Crystal  Case  Theory  H–Cl separation for the bond created by the reaction [Å]  Mayer bond order of the H–Cl bond formed in the reaction
the reactant complex of the gas-phase protolysis Co(tmeda)Cl2 + HCOOH → Co(tmeda)(HCOO)Cl + HCl  quartet; tmeda: tetramethylethylenediamine  ωB97X-D3(BJ)  2.05  0.15